Calculated properties

Task: estimate the PET-OMAD-S (machine-learned potential) result for Ba3Sr (Fm-3m).
Answer: bulk modulus 9 GPa

Task: estimate the PET-OMat-S (machine-learned potential) result for AlAs2GaLa12 (I4/mmm).
Answer: bulk modulus 42 GPa

Q: What does MACE-MPA-0 (machine-learned potential) give for Ti2NCl (P-3m1) (remark: doubtful: it relaxed to a cell whose proportions differ from the given one's by over 8%)?
A: The bulk modulus is 108 GPa.

Task: estimate the WC result for rock-salt YN (Fm-3m).
Answer: bulk modulus 170 GPa

Task: estimate the BLYP result for Zn2SO (P-4m2) (remark: doubtful: the differences between the cells may be largely numerical noise or rounding).
Answer: bulk modulus 84 GPa

In the lab, PbTe (Fm-3m) shows a bulk modulus of 39 GPa (cubic, 298 K).
Q: What does SevenNet-l3i5 (machine-learned potential) give for rock-salt PbTe (Fm-3m)?
A: The bulk modulus is 39 GPa.

Q: What does PET-MAD-S 1.6 (machine-learned potential) give for GePd3PtSi3 (Pm)?
A: The bulk modulus is 147 GPa.

Q: What does PBE+D3(BJ) give for PtS3SeSn (Pm)?
A: The bulk modulus is 44 GPa.

Q: What does PET-OMat-S (machine-learned potential) give for AsBe2CaP (C2/m)?
A: The bulk modulus is 74 GPa.

Task: estimate the SevenNet-l3i5 (machine-learned potential) result for Ga2CO (R3m).
Answer: bulk modulus 131 GPa

Task: estimate the DFT-PBEsol result for AlAs4In3 (P-43m).
Answer: bulk modulus 60 GPa

Q: What does SevenNet-0 (machine-learned potential) give for Na8O8SiTi (P1)?
A: The bulk modulus is 51 GPa.

Q: What does PET-OMat-S+D3(BJ) (machine-learned potential) give for GaAlAsSb (P3m1)?
A: The bulk modulus is 59 GPa.

Task: estimate the DFT-PBE result for CsRbNa2H4O4 (Cm).
Answer: bulk modulus 10 GPa

Q: What does PET-OMat-S (machine-learned potential) give for AgCuP8Sn4Tl2 (C2)?
A: The bulk modulus is 57 GPa.

Q: What does SevenNet-l3i5 (machine-learned potential) give for La9Pd5Pt (P1)?
A: The bulk modulus is 45 GPa.

Q: What does PET-OMat-S (machine-learned potential) give for Ge2HfN8Si3 (Cm)?
A: The bulk modulus is 220 GPa.

Task: estimate the MACE-MPA-0 (machine-learned potential) result for BaO6SnSrTi (Pmmm).
Answer: bulk modulus 149 GPa

Q: What does PET-OMAD-S (machine-learned potential) give for N4Si2Sn (P21/m)?
A: The bulk modulus is 188 GPa.

Task: estimate the DFT-PBEsol result for GaIn4P5 (Imm2).
Answer: bulk modulus 70 GPa

Task: estimate the DFT (LDA) result for IrSi4Ti3 (Pm).
Answer: bulk modulus 178 GPa

Q: What does MACE-MPA-0 (machine-learned potential) give for Y2AgAuTi4O12 (Pm)?
A: The bulk modulus is 127 GPa.

Task: estimate the PET-MAD-S 1.6 (machine-learned potential) result for CHf4N4Zr (Imm2).
Answer: bulk modulus 217 GPa

Task: estimate the MACE-MPA-0 (machine-learned potential) result for AlIn3O6 (R3).
Answer: bulk modulus 165 GPa

Q: What does MACE-MPA-0+D3(BJ) (machine-learned potential) give for Cd4HgS6Zn (Pm)?
A: The bulk modulus is 59 GPa.

Q: What does MACE-MPA-0+D3(BJ) (machine-learned potential) give for Mg2O5Zn3 (R3m)?
A: The bulk modulus is 133 GPa.

Q: What does Stillinger-Weber (force field) give for CdHg5S6 (P31m)?
A: The bulk modulus is 67 GPa.

Q: What does PET-OMat-S (machine-learned potential) give for CHf5N3P (Cm)?
A: The bulk modulus is 216 GPa.

Task: estimate the SevenNet-0 (machine-learned potential) result for CoCu2S4 (Imma).
Answer: bulk modulus 100 GPa

Q: What does DFT-PBE give for OTeZr (P213)?
A: The bulk modulus is 110 GPa.

Task: estimate the EAM (force field) result for CoCuNi (I4mm).
Answer: bulk modulus 157 GPa

Q: What does PET-OMat-S (machine-learned potential) give for B2CoNi (P21/m)?
A: The bulk modulus is 274 GPa.